DFT results

Compound  System  Theory  RMS displacement of Cs along one axis at 298 K (r2SCAN+rVV10) [angstrom]
vacancy-ordered double perovskite Cs2SnI6  element: Cs  r²SCAN+rVV10, harmonic  0.197